Relaxed structures from a DFT study of interstitial Mn in MgZnSe2 (P-4m2)

They can include metastable forms and reference structures, such as a clean host or a free molecule. Learned potentials proposed many of the starting structures, and made any amorphous part.

A periodic cell (Mg12MnSe24Zn12, atomic moments summing to 3 μB), relaxed in r2SCAN+rVV10:
49
Lattice="-4.0806 -8.1612 -5.8158 4.0806 -8.1612 5.8158 -8.1612 4.0806 5.8158" pbc="T T T"
Zn -6.139 -6.147 -2.997
Zn -2.12 -10.249 -2.861
Zn -2.053 -6.131 -2.892
Se -2.017 -8.206 -1.556
Se -6.126 -4.142 -1.563
Se -2.039 -12.272 -1.499
Se -6.135 -8.133 -1.533
Se -2.04 -4.072 -1.548
Mg -0.005 -12.259 0.038
Mg -4.058 -8.276 -0.04
Mg -0.019 -4.101 0.001
Mg -8.178 -4.047 -0.041
Mg -4.084 -4.028 -0.029
Mg -0.039 -8.152 0.052
Mn -6.078 -6.184 0.779
Se -8.418 -6.163 1.334
Se -3.755 -6.155 1.315
Se 0.009 -14.318 1.52
Se -4.09 -10.25 1.535
Se 0.004 -10.209 1.538
Se -8.182 -2.074 1.539
Se -0.033 -2.058 1.524
Se -4.107 -2.041 1.537
Se 0.031 -6.113 1.567
Zn -6.128 -10.172 2.912
Zn -2.041 -10.233 2.883
Zn -6.152 -2.096 2.895
Zn -2.063 -2.039 2.884
Zn -1.949 -6.133 3.003
Zn -6.107 -6.093 3.145
Se -6.132 -12.232 4.254
Se -2.058 -8.205 4.296
Se 2.041 -8.18 4.305
Se -2.061 -4.067 4.301
Se -6.173 -0.047 4.251
Se -6.115 -8.206 4.379
Se -6.131 -4.021 4.411
Mg -0.01 -8.189 5.807
Mg -0.016 -4.111 5.818
Mg -4.143 -0.103 5.758
Mg -8.141 4.056 5.805
Mg -4.07 -8.187 5.867
Mg -4.068 -4.089 5.871
Se -0.04 -6.153 7.318
Se -4.071 -6.135 7.356
Se -4.076 -2.05 7.366
Zn -6.109 -6.122 8.722
Zn -6.097 -2.066 8.744
Zn -2.042 -6.138 8.751

A periodic cell (Mg12MnSe24Zn12, charge +2, atomic moments summing to 4.5 μB), relaxed in r2SCAN+rVV10:
49
Lattice="-4.0806 -8.1612 -5.8158 4.0806 -8.1612 5.8158 -8.1612 4.0806 5.8158" pbc="T T T"
Zn -6.147 -6.13 -2.966
Se -2.048 -12.258 -1.553
Se -6.159 -8.167 -1.601
Se -6.18 -4.094 -1.6
Se -2.02 -8.174 -1.528
Se -2.038 -4.095 -1.52
Mg -4.204 -8.302 -0.059
Mg -8.205 -4.068 -0.071
Mg -4.221 -3.969 -0.06
Mn -2.035 -6.133 -0.042
Se -4.085 -6.137 1.432
Se -0.017 -14.288 1.496
Se -4.107 -10.251 1.493
Se -0.006 -10.267 1.525
Se -8.174 -6.114 1.459
Se -0.001 -6.139 1.457
Se -8.15 -2.053 1.482
Se -4.098 -2.019 1.495
Se -0.021 -1.996 1.53
Zn -10.199 -6.261 2.78
Zn -10.198 -2.048 2.752
Zn -6.15 -10.245 2.855
Zn -2.079 -10.216 2.859
Zn -6.255 -6.15 2.942
Zn -2.083 -2.054 2.877
Zn -6.126 -2.033 2.87
Zn -2.058 -6.136 2.974
Se -6.163 -12.253 4.246
Se -6.123 -8.194 4.221
Se -2.071 -8.189 4.24
Se -6.062 -4.097 4.214
Se -2.042 -4.086 4.242
Se -6.099 -0.004 4.231
Se 2 -8.166 4.279
Mg -8.142 -8.194 5.768
Mg -4.107 -8.175 5.773
Mg -0.056 -8.147 5.792
Mg -8.019 -4.223 5.781
Mg -4.057 -4.127 5.79
Mg -0.018 -4.113 5.78
Mg -4.082 -0.014 5.764
Mg -8.038 0.118 5.794
Se -4.073 -6.157 7.319
Se -0.015 -6.126 7.301
Se -4.093 -2.061 7.273
Zn -6.106 -5.991 8.605
Zn -2.023 -6.117 8.691
Zn -5.986 -2.059 8.77
Mg -4.093 -4.069 11.593

A periodic cell (Mg12MnSe24Zn12, charge +2, atomic moments summing to 4.5 μB), relaxed in r2SCAN+rVV10:
49
Lattice="-4.0806 -8.1612 -5.8158 4.0806 -8.1612 5.8158 -8.1612 4.0806 5.8158" pbc="T T T"
Zn -2.03 -10.198 -2.857
Zn -2.039 -6.133 -2.872
Zn -6.004 -6.008 -2.912
Se -2.022 -12.25 -1.525
Se -6.119 -8.161 -1.493
Se -2.061 -8.156 -1.502
Se -2.004 -4.065 -1.546
Se -6.143 -4.044 -1.515
Mg -4.07 -12.184 -0.073
Mg -4.056 -4.151 -0.084
Mg 0.003 -16.305 0.007
Mg -0.013 -8.178 0.006
Mg -8.169 -4.076 0.031
Mg -4.007 -8.174 0.102
Mg -0.068 -4.092 0.073
Mg -8.161 -8.16 0.208
Se 0.031 -14.267 1.521
Se -4.101 -10.246 1.536
Se 0 -10.206 1.523
Se -4.096 -6.092 1.531
Se 0.019 -6.14 1.523
Se -8.187 -2.023 1.52
Se -4.084 -2.042 1.503
Se 0.042 -2.025 1.525
Se -8.162 -6.079 1.575
Zn -6.124 -10.195 2.932
Zn -2.037 -10.194 2.869
Zn -6.117 -6.131 2.923
Zn -2.029 -6.138 2.86
Zn 2.042 -6.116 2.911
Zn -6.243 -2.16 2.92
Zn -1.924 -2.157 2.909
Mn -4.079 -0.007 2.912
Se -2.091 -8.166 4.244
Se -6.108 -12.226 4.319
Se -6.122 -8.165 4.28
Se 2.092 -8.165 4.261
Se -6.121 -4.104 4.318
Se -2.057 -4.126 4.29
Se -6.115 0 4.321
Mg -0.001 -8.166 5.611
Mg -4.1 -8.163 5.797
Mg -8.142 -8.143 5.809
Mg -4.088 -4.079 5.823
Se -4.096 -6.13 7.317
Se -0.005 -6.132 7.321
Se -4.073 -2.085 7.377
Zn -6.129 -6.113 8.697
Zn -2.162 -6.004 8.729

A periodic cell (Mg12MnSe24Zn12, charge +2, net moment 5 μB), relaxed in HSE06:
49
Lattice="-4.0806 -8.1612 -5.8158 4.0806 -8.1612 5.8158 -8.1612 4.0806 5.8158" pbc="T T T"
Mn -4.074 -8.163 -2.908
Zn -6.238 -6.005 -2.908
Se -2.059 -12.281 -1.524
Se -6.118 -8.162 -1.494
Se -2.028 -8.159 -1.49
Se -6.109 -4.064 -1.498
Se -2.054 -4.044 -1.521
Mg -8.157 -4.071 0
Mg -4.08 -4.082 0.015
Mg -4.078 -8.157 0.201
Se -0.003 -14.28 1.488
Se -4.074 -10.246 1.549
Se -0.026 -10.235 1.528
Se -8.121 -6.107 1.52
Se -0.024 -6.083 1.523
Se -8.131 -2.035 1.51
Se -4.102 -2.033 1.51
Se 0.001 -2.046 1.486
Se -4.08 -6.076 1.566
Zn -6.12 -10.206 2.903
Zn -2.049 -10.193 2.931
Zn -10.088 -6.233 2.906
Zn -2.042 -6.134 2.934
Zn -2.15 -2.162 2.91
Zn -6.117 -2.048 2.927
Zn -10.087 -1.927 2.897
Zn -6.105 -6.125 2.953
Se 1.99 -8.163 4.236
Se -6.074 -12.251 4.263
Se -6.101 -8.18 4.289
Se -2.041 -8.165 4.289
Se -6.145 -4.076 4.303
Se -2.046 -4.103 4.318
Se -6.08 0.014 4.272
Mg -8.151 -8.086 5.729
Mg -8.137 -0.075 5.718
Mg -4.065 -8.151 5.808
Mg -0.01 -8.17 5.791
Mg -4.1 -4.092 5.816
Mg -0.011 -4.081 5.819
Mg -8.079 -4.081 5.919
Mg -4.149 -0.011 5.891
Se -4.079 -6.126 7.328
Se -0.013 -6.136 7.306
Se -4.07 -2.058 7.338
Zn -6.116 -6.115 8.673
Zn -2.048 -6.115 8.693
Zn -6.122 -2.05 8.677
Mg -4.089 -4.081 11.42

A periodic cell (Mg12MnSe24Zn12, charge +1, net moment 4 μB), relaxed in HSE06:
49
Lattice="-4.0806 -8.1612 -5.8158 4.0806 -8.1612 5.8158 -8.1612 4.0806 5.8158" pbc="T T T"
Zn -2.069 -6.19 -2.921
Zn -6.115 -6.146 -2.947
Se -6.217 -8.249 -1.567
Se -6.169 -4.143 -1.558
Se -2.049 -4.133 -1.581
Se -2.038 -12.303 -1.515
Se -2.093 -8.196 -1.502
Mg -4.106 -4.248 -0.113
Mg -4.122 -8.257 0.006
Mg -0.04 -8.219 -0.002
Mg -8.166 -4.115 0.009
Mg -0.115 -4.14 0.039
Mg -8.15 -8.096 0.179
Se -3.781 -2.124 1.262
Se -0.023 -14.335 1.505
Se -4.105 -10.307 1.484
Se -0.015 -10.259 1.502
Se -4.094 -6.199 1.492
Se 0.003 -6.179 1.508
Se -8.201 -2.084 1.513
Se 0.126 -2.08 1.5
Se -8.101 -6.068 1.616
Zn -2.058 -10.267 2.855
Zn -6.109 -10.172 2.907
Zn -2.044 -6.202 2.861
Zn -6.219 -2.175 2.918
Zn -1.859 -2.193 2.851
Mn -4.447 -0.442 2.883
Zn -10.145 -6.161 2.962
Zn -6.064 -6.153 2.961
Se -2.066 -8.238 4.245
Se 2.13 -8.181 4.184
Se -6.114 -12.167 4.316
Se -6.097 -8.182 4.322
Se -2.046 -4.169 4.266
Se -6.131 -4.137 4.341
Se -6.138 0.242 4.494
Mg 0.068 -8.22 5.572
Mg -8.154 -8.213 5.806
Mg -4.055 -8.205 5.827
Mg -0.012 -4.176 5.78
Mg -4.072 -4.086 5.806
Mg -8.165 4.039 5.805
Se -0.058 -6.28 7.328
Se -4.08 -6.141 7.302
Se -4.048 -2.055 7.321
Zn -6.129 -6.167 8.671
Zn -6.095 -2.044 8.669
Zn -2.147 -5.981 8.761

A periodic cell (Mg12MnSe24Zn12, net moment 3 μB), relaxed in HSE06 with forces of up to 0.15 eV/Å left:
49
Lattice="-4.0806 -8.1612 -5.8158 4.0806 -8.1612 5.8158 -8.1612 4.0806 5.8158" pbc="T T T"
Zn -6.048 -5.972 -2.863
Zn -2.086 -5.93 -2.877
Mn -4.037 -7.471 -2.807
Se -2.093 -12.292 -1.582
Se -1.998 -3.931 -1.469
Se -2.096 -8.356 -1.413
Se -6.053 -8.349 -1.422
Se -6.153 -3.993 -1.418
Mg -8.142 -8.168 0.018
Mg 0 -8.133 0.008
Mg -4.06 -4.114 -0.011
Mg -8.215 -4.038 0.057
Mg -4.078 -8.329 0.196
Se -0.029 -14.245 1.056
Se -0.023 -10.194 1.494
Se -4.056 -6.156 1.505
Se -8.154 -6.121 1.514
Se -0.026 -6.079 1.479
Se -4.08 -2.093 1.546
Se -0.025 -1.934 1.538
Se -4.076 -10.357 1.627
Se -8.184 -2.017 1.587
Zn -6.156 -10.252 2.93
Zn -10.19 -6.201 2.889
Zn -2.034 -6.171 2.914
Zn -6.091 -6.116 2.876
Zn -6.122 -2.053 2.923
Zn -2.018 -10.194 2.957
Zn -2.075 -2.169 2.954
Se -6.083 -8.157 4.235
Se 1.948 -8.18 4.201
Se -6.088 -12.318 4.253
Se -2.024 -8.168 4.331
Se -2.025 -4.177 4.33
Se -6.134 -4.101 4.299
Se -6.092 -0.016 4.313
Mg -8.169 -8.005 5.64
Mg -4.09 -8.195 5.816
Mg 0.022 -4.166 5.843
Mg -4.086 -4.105 5.809
Mg -8.123 0.075 5.829
Mg 0.021 -8.206 5.853
Se -4.061 -6.146 7.312
Se -4.087 -2.064 7.323
Se 0.063 -6.182 7.378
Zn -6.123 -6.106 8.645
Zn -2.004 -6.178 8.681
Zn -6.142 -2.066 8.669
Mg -4.126 -4.141 11.397

A periodic cell (Mg12MnSe24Zn12, charge -1, net moment 4 μB), relaxed in HSE06:
49
Lattice="-4.0806 -8.1612 -5.8158 4.0806 -8.1612 5.8158 -8.1612 4.0806 5.8158" pbc="T T T"
Zn -2.109 -10.282 -2.986
Zn -6.061 -6.156 -2.811
Se -2.069 -8.218 -1.706
Se -2.088 -12.26 -1.499
Se -2.018 -4.186 -1.482
Se -6.111 -4.12 -1.468
Se -5.985 -8.162 -1.412
Mg -8.161 -4.135 -0.003
Mg -4.081 -4.077 0.011
Mg -0.036 -0.066 0.011
Mg -3.826 -8.196 0.143
Mg -0.313 -8.235 0.135
Se -4.344 -10.387 1.402
Se 0.271 -10.383 1.431
Se -0.008 -14.347 1.499
Se -8.219 -6.193 1.492
Se -8.137 -2.07 1.483
Se -0.08 -2.106 1.491
Se -4.241 -6.061 1.555
Se 0.013 -6.106 1.558
Se -4.095 -2.058 1.557
Mn -2.039 -11.044 2.161
Zn -2.078 -8.558 2.231
Zn -2.13 -5.958 2.844
Zn -10.188 -2.079 2.828
Zn -6.225 -10.345 2.914
Zn 2.017 -6.127 2.927
Zn -6.142 -2.136 2.946
Zn -6.245 -6.097 2.961
Zn -2.059 -1.953 2.961
Se -6.13 -8.248 4.214
Se -6.149 -12.335 4.341
Se 2.01 -8.2 4.309
Se -2.161 -3.996 4.282
Se -6.077 -0.065 4.296
Se -6.307 -4.109 4.405
Se -2.065 -7.757 4.583
Mg -8.147 -8.288 5.739
Mg -0.117 -4.252 5.745
Mg -4.176 -8.155 5.843
Mg -4.186 -4.143 5.815
Mg -8.111 -0.062 5.805
Mg -4.017 -0.07 5.802
Mg 0.015 -8.177 5.883
Se -4.156 -2.099 7.336
Se 0.073 -6.163 7.41
Se -4.049 -6.139 7.395
Zn -1.988 -6.189 8.722
Zn -6.03 -6.208 8.818

A periodic cell (Mg12MnSe24Zn12, charge +3, net moment 4 μB), relaxed in HSE06:
49
Lattice="-4.0806 -8.1612 -5.8158 4.0806 -8.1612 5.8158 -8.1612 4.0806 5.8158" pbc="T T T"
Zn -2.073 -10.192 -2.898
Zn -6.258 -6.135 -2.813
Zn -2.03 -6.129 -2.753
Se -2.094 -12.24 -1.552
Se -6.102 -8.181 -1.552
Se -6.041 -4.085 -1.55
Se -2.049 -8.186 -1.503
Se -2.019 -4.068 -1.513
Mg -0.156 -12.125 0.001
Mg -8.111 -8.186 -0.023
Mg -4.099 -8.167 -0.004
Mg -0.048 -8.147 0.043
Mg -7.999 -4.213 -0.008
Mg -4.036 -4.113 0.016
Mg -0.009 -4.102 0.018
Mg -0.135 -0.137 -0.023
Se 0.035 -14.304 1.497
Se -4.053 -10.2 1.515
Se -4.055 -6.152 1.537
Se -0.009 -6.114 1.528
Se -8.169 -2.051 1.51
Se -0.003 -2.076 1.538
Se -4.079 -2.045 1.491
Se -0.009 -10.179 1.551
Se -8.168 -6.183 1.565
Zn -6.115 -10.197 2.732
Zn -6.092 -5.851 2.738
Zn -2.045 -10.178 2.925
Zn 2.007 -10.212 2.927
Zn -2.012 -6.096 2.932
Zn 2.008 -6.114 2.897
Zn -2.058 -2.061 2.889
Zn -5.955 -2.037 2.998
Se 2.005 -8.156 4.254
Se -2.01 -8.146 4.282
Se -6.157 -4.061 4.345
Se -2.07 -4.066 4.285
Se -6.117 0.004 4.326
Se -6.101 -12.199 4.355
Se -6.13 -8.234 4.372
Mn -6.115 -10.218 5.841
Mg 0.008 -8.161 5.803
Mg -3.95 -8.025 5.825
Mg -4.065 -4.057 5.809
Mg -0.044 -4.045 5.781
Se 0.013 -6.092 7.3
Se -4.111 -2.031 7.344
Se -4.094 -6.058 7.386
Zn -2.014 -6.332 8.564

A periodic cell (Mg12MnSe24Zn12, charge -3, net moment 4 μB), relaxed in HSE06:
49
Lattice="-4.0806 -8.1612 -5.8158 4.0806 -8.1612 5.8158 -8.1612 4.0806 5.8158" pbc="T T T"
Mn -4.041 -8.422 -3.047
Zn -6.396 -5.876 -2.837
Zn -2.177 -10.033 -2.719
Se -2.21 -4.186 -1.727
Se -1.889 -12.251 -1.482
Se -6.206 -7.886 -1.495
Se -6.156 -3.948 -1.405
Se -1.965 -7.696 -1.26
Mg -0.267 -3.981 -0.164
Mg -4.11 -8.258 -0.064
Mg -3.964 -12.282 0.019
Mg -8.204 -8.017 0.001
Mg -8.232 -4.1 0.033
Mg -3.998 -3.997 0.048
Mg 0.054 -8.056 0.102
Se -0.983 -1.933 1.065
Se -0.383 -14.226 1.518
Se -0.019 -10.14 1.525
Se -4.044 -6.157 1.513
Se 0.062 -5.934 1.515
Se -8.129 -1.975 1.466
Se -4.035 -10.224 1.555
Se -8.148 -6.095 1.651
Se -4.16 -2.087 1.676
Zn -10.114 -3.297 1.954
Zn -6.099 -10.182 2.868
Zn -1.993 -6.183 2.855
Zn -6.049 -6.112 2.9
Zn -6.17 -2.009 2.905
Zn -2.018 -10.155 2.972
Zn 1.972 -10.214 3.042
Zn -0.718 -2.378 3.664
Se -6.083 -12.268 4.139
Se 2.102 -8.058 4.204
Se -6.07 -8.177 4.317
Se -1.891 -8.14 4.333
Se -6.13 -4.073 4.333
Se -2.012 -4.295 4.409
Se -6.22 0.049 4.354
Mg -8.028 -12.194 5.771
Mg -3.986 -8.133 5.771
Mg -4.083 -4.054 5.814
Mg 0.209 -8.333 5.924
Mg -8.08 -8.156 5.907
Se -0.126 -6.178 7.291
Se -4.203 -6.109 7.301
Se -4.034 -1.966 7.257
Zn -2.157 -6.183 8.635
Zn -6.065 -1.957 8.693

A periodic cell (Mg12MnSe24Zn12, charge -2, net moment 5 μB), relaxed in HSE06 with forces of up to 0.10 eV/Å left:
49
Lattice="-4.0806 -8.1612 -5.8158 4.0806 -8.1612 5.8158 -8.1612 4.0806 5.8158" pbc="T T T"
Zn -6.261 -6.023 -3.014
Mn -3.602 -8.067 -2.691
Se -1.939 -12.52 -1.649
Se -6.131 -8.132 -1.564
Se -2.039 -4.107 -1.645
Se -6.058 -4.041 -1.579
Se -2.527 -9.451 -0.933
Mg -0.432 -8.065 -0.346
Mg -3.84 -11.895 -0.159
Mg -0.073 -4.093 -0.053
Mg -8.097 -4.022 -0.085
Mg -4 -4.045 -0.075
Mg -0.096 -12.251 -0.012
Mg -0.046 -0.049 0.031
Mg -4.293 -8.242 0.353
Se -7.777 -6.152 1.339
Se -7.96 -1.944 1.334
Se -0.013 -10.12 1.394
Se 0.053 -6.189 1.396
Se -3.952 -6.037 1.541
Se -0.095 -2.085 1.525
Se -4.101 -2.006 1.482
Se -0.085 -14.309 1.555
Se -4.234 -10.279 1.836
Zn -9.674 -4.855 2.166
Zn 1.952 -10.268 2.834
Zn -1.98 -10.15 2.852
Zn -1.863 -6.038 2.872
Zn -2.102 -2.11 2.853
Zn -6.107 -2.045 2.886
Zn -5.963 -6.086 2.964
Zn -6.28 -10.243 3.093
Zn -9.509 -2.432 3.333
Se -1.961 -8.089 4.23
Se 2.032 -8.304 4.276
Se -6.184 -4.062 4.317
Se -1.976 -4.048 4.336
Se -6.131 0.02 4.275
Se -6.177 -12.336 4.353
Se -6.14 -8.128 4.359
Mg -4.006 -8.078 5.723
Mg 0.032 -8.084 5.811
Mg -4.081 -4.103 5.761
Mg -4.12 -0.06 5.808
Se -0.077 -5.963 7.213
Se -4.11 -6.107 7.298
Se -4.063 -2.102 7.298
Zn -2.054 -6.114 8.65
Zn -6.13 -2.243 8.694

A periodic cell (Mg12MnSe24Zn12, charge +4, net moment 3 μB), relaxed in HSE06:
49
Lattice="-4.0806 -8.1612 -5.8158 4.0806 -8.1612 5.8158 -8.1612 4.0806 5.8158" pbc="T T T"
Zn -2.052 -10.195 -2.904
Zn -6.237 -6.144 -2.845
Zn -2.029 -6.121 -2.775
Se -6.047 -4.09 -1.556
Se -2.092 -12.239 -1.546
Se -6.107 -8.186 -1.545
Se -2.049 -8.177 -1.518
Se -2.02 -4.064 -1.52
Mg -0.147 -12.113 -0.001
Mg -4.087 -8.173 -0.018
Mg -0.037 -8.138 0.01
Mg -8.003 -4.212 0.005
Mg -4.038 -4.112 -0.003
Mg -0.124 -0.143 -0.013
Se 0.025 -14.294 1.491
Se -4.067 -10.201 1.533
Se -4.07 -6.152 1.55
Se -0.004 -6.111 1.547
Se -4.079 -2.053 1.504
Se -8.165 -2.035 1.494
Se -0.011 -10.154 1.557
Se -8.159 -6.185 1.569
Se -0.002 -2.099 1.56
Zn -6.131 -10.199 2.76
Zn -6.106 -5.943 2.811
Zn -2.049 -10.186 2.904
Zn 2.015 -10.208 2.908
Zn -2.028 -6.096 2.894
Zn 2.022 -6.117 2.904
Zn -2.054 -2.063 2.882
Zn -5.966 -2.033 3.004
Se 2.01 -8.162 4.265
Se -2.011 -8.143 4.276
Se -6.152 -4.065 4.328
Se -2.078 -4.078 4.294
Se -6.107 0.009 4.313
Se -6.097 -12.227 4.354
Se -6.13 -8.195 4.355
Mn -6.11 -10.211 5.826
Mg 0.011 -8.16 5.801
Mg -3.962 -8.007 5.819
Mg -4.09 -4.06 5.816
Mg -0.035 -4.056 5.781
Mg -8.156 -0.021 5.801
Mg -4.046 -0.026 5.805
Se 0.007 -6.098 7.317
Se -4.089 -6.054 7.391
Se -4.111 -2.038 7.354
Zn -2.022 -6.26 8.615

A periodic cell (Mg12MnSe24Zn12, charge +4, net moment 3 μB), relaxed in DD-RSH-CAM:
49
Lattice="-4.0806 -8.1612 -5.8158 4.0806 -8.1612 5.8158 -8.1612 4.0806 5.8158" pbc="T T T"
Zn -6.203 -6.144 -2.876
Zn -2.03 -6.126 -2.789
Se -2.096 -12.244 -1.527
Se -6.107 -8.183 -1.521
Se -2.051 -8.183 -1.51
Se -6.05 -4.095 -1.544
Se -2.024 -4.064 -1.511
Mg -0.143 -12.11 0.006
Mg -4.083 -8.164 -0.01
Mg -0.026 -8.14 -0.01
Mg -7.998 -4.22 0.011
Mg -4.045 -4.103 -0.006
Mg -0.11 -0.155 -0.01
Se -0.002 -14.299 1.478
Se -4.067 -10.198 1.518
Se -0.017 -10.14 1.544
Se -4.078 -6.131 1.533
Se -0.004 -6.112 1.531
Se -4.082 -2.051 1.5
Se -0.007 -2.117 1.546
Se -8.137 -2.032 1.483
Se -8.153 -6.191 1.554
Zn -6.121 -10.192 2.782
Zn -2.055 -10.188 2.906
Zn 2.015 -10.205 2.892
Zn -10.207 -6.124 2.893
Zn -2.038 -6.1 2.884
Zn 2.025 -6.119 2.894
Zn -6.108 -6.001 2.854
Zn -2.06 -2.06 2.882
Zn -6.007 -2.035 2.978
Se 2.009 -8.163 4.287
Se -2.01 -8.138 4.294
Se -6.149 -4.062 4.325
Se -2.075 -4.08 4.32
Se -6.105 0.003 4.314
Se -6.089 -12.255 4.358
Se -6.126 -8.151 4.364
Mn -6.109 -10.206 5.825
Mg 0.004 -8.16 5.81
Mg -3.959 -7.997 5.829
Mg -4.107 -4.055 5.805
Mg -0.034 -4.068 5.8
Mg -8.146 -0.023 5.784
Mg -4.061 -0.024 5.794
Se 0.005 -6.112 7.319
Se -4.103 -2.037 7.347
Se -4.083 -6.042 7.384
Zn -2.022 -6.216 8.657

A periodic cell (Mg12MnSe24Zn12, charge +3, net moment 4 μB), relaxed in DD-RSH-CAM with forces of up to 0.12 eV/Å left:
49
Lattice="-4.0806 -8.1612 -5.8158 4.0806 -8.1612 5.8158 -8.1612 4.0806 5.8158" pbc="T T T"
Zn -6.234 -6.142 -2.841
Zn -2.025 -6.132 -2.779
Se -2.103 -12.246 -1.522
Se -6.105 -8.179 -1.524
Se -2.055 -8.189 -1.484
Se -6.053 -4.09 -1.54
Se -2.031 -4.061 -1.499
Mg -0.13 -12.104 -0.013
Mg -8.125 -8.177 -0.013
Mg -4.105 -8.164 0.015
Mg -0.011 -8.145 -0.007
Mg -8.008 -4.22 0.002
Mg -4.058 -4.097 0.019
Mg -0.105 -0.161 -0.031
Se -0.004 -14.303 1.479
Se -4.062 -10.203 1.502
Se -0.019 -10.148 1.55
Se -4.07 -6.133 1.507
Se -0.015 -6.11 1.534
Se -8.137 -2.037 1.49
Se -4.077 -2.042 1.482
Se -8.152 -6.18 1.55
Se -0.01 -2.112 1.554
Zn -6.12 -10.188 2.764
Zn -6.091 -5.98 2.836
Zn -2.068 -10.188 2.93
Zn -10.2 -6.116 2.89
Zn -2.059 -6.1 2.922
Zn -2.078 -2.059 2.911
Zn -5.986 -2.036 2.985
Se -6.093 -12.263 4.344
Se 1.999 -8.163 4.284
Se -6.125 -8.138 4.347
Se -2.014 -8.145 4.287
Se -6.133 -4.064 4.336
Se -2.067 -4.078 4.306
Se -6.099 0.004 4.325
Mn -6.105 -10.205 5.822
Mg -0.013 -8.161 5.82
Mg -3.962 -8.005 5.818
Mg -4.077 -4.061 5.81
Mg -0.053 -4.065 5.811
Mg -8.143 -0.024 5.782
Se 0.009 -6.108 7.297
Se -4.104 -2.036 7.325
Se -4.077 -6.054 7.37
Zn -2.012 -6.238 8.643
Zn -6.133 -6.131 8.7
Zn -6.128 -2.036 8.688

A periodic cell (Mg12MnSe24Zn12, charge +2, net moment 5 μB), relaxed in DD-RSH-CAM:
49
Lattice="-4.0806 -8.1612 -5.8158 4.0806 -8.1612 5.8158 -8.1612 4.0806 5.8158" pbc="T T T"
Mn -4.075 -8.162 -2.91
Zn -6.254 -5.991 -2.911
Se -2.056 -12.289 -1.504
Se -6.126 -8.162 -1.478
Se -2.024 -8.158 -1.478
Se -6.111 -4.058 -1.476
Se -2.054 -4.035 -1.496
Mg -8.161 -4.07 0.001
Mg -4.079 -4.083 0.017
Mg -4.076 -8.157 0.208
Se 0 -14.275 1.472
Se -4.073 -10.247 1.537
Se -0.023 -10.231 1.507
Se -8.108 -6.11 1.497
Se -0.019 -6.087 1.505
Se 0.002 -2.053 1.473
Se -8.12 -2.033 1.488
Se -4.111 -2.031 1.485
Se -4.079 -6.075 1.554
Zn -6.123 -10.205 2.905
Zn -2.042 -10.192 2.93
Zn -10.069 -6.247 2.905
Zn -2.037 -6.133 2.932
Zn -2.169 -2.176 2.907
Zn -6.114 -2.047 2.928
Zn -10.07 -1.907 2.898
Zn -6.103 -6.12 2.958
Se -6.074 -12.254 4.276
Se -6.103 -8.178 4.305
Se -2.043 -8.164 4.305
Se 1.989 -8.167 4.253
Se -6.143 -4.073 4.323
Se -2.046 -4.108 4.341
Se -6.087 0.014 4.289
Mg -8.149 -8.086 5.732
Mg -8.138 -0.075 5.722
Mg -0.011 -8.169 5.788
Mg -4.068 -8.148 5.807
Mg -4.102 -4.093 5.819
Mg -0.007 -4.082 5.821
Mg -8.079 -4.08 5.914
Mg -4.154 -0.014 5.888
Se -4.083 -6.126 7.311
Se -0.024 -6.137 7.286
Se -4.071 -2.059 7.32
Zn -6.118 -6.116 8.673
Zn -2.054 -6.119 8.691
Zn -6.121 -2.055 8.678
Mg -4.089 -4.083 11.413

A periodic cell (Mg12MnSe24Zn12, charge +1, net moment 4 μB), relaxed in DD-RSH-CAM with forces of up to 0.16 eV/Å left:
49
Lattice="-4.0806 -8.1612 -5.8158 4.0806 -8.1612 5.8158 -8.1612 4.0806 5.8158" pbc="T T T"
Zn -2.079 -6.196 -2.926
Zn -6.109 -6.136 -2.946
Se -2.042 -4.14 -1.575
Se -2.037 -12.304 -1.499
Se -6.215 -8.247 -1.55
Se -2.094 -8.197 -1.487
Se -6.167 -4.14 -1.538
Mg -4.093 -4.251 -0.122
Mg -4.114 -8.257 0.008
Mg -0.047 -8.225 0.007
Mg -8.172 -4.118 0.006
Mg -0.122 -4.13 0.048
Mg -8.149 -8.09 0.198
Se -3.737 -2.126 1.219
Se -0.029 -14.335 1.485
Se -4.107 -10.307 1.469
Se -0.018 -10.264 1.493
Se -4.096 -6.199 1.472
Se 0.001 -6.177 1.492
Se -8.23 -2.092 1.484
Se 0.133 -2.073 1.489
Se -8.097 -6.061 1.608
Zn -2.06 -10.267 2.856
Zn -6.109 -10.171 2.908
Zn -2.047 -6.203 2.858
Zn -6.25 -2.204 2.921
Zn -1.841 -2.203 2.856
Mn -4.429 -0.422 2.881
Zn -10.142 -6.161 2.965
Zn -6.062 -6.161 2.965
Se 2.14 -8.179 4.19
Se -6.116 -12.16 4.332
Se -6.098 -8.187 4.339
Se -2.07 -8.237 4.259
Se -2.046 -4.176 4.287
Se -6.145 -4.166 4.374
Se -6.143 0.277 4.536
Mg 0.075 -8.218 5.551
Mg -8.153 -8.211 5.806
Mg -4.06 -8.209 5.827
Mg -0.009 -4.169 5.777
Mg -4.08 -4.09 5.805
Mg -8.162 4.039 5.804
Se -0.058 -6.277 7.31
Se -4.082 -6.143 7.284
Se -4.045 -2.058 7.306
Zn -6.128 -6.17 8.67
Zn -6.095 -2.041 8.665
Zn -2.157 -5.965 8.761
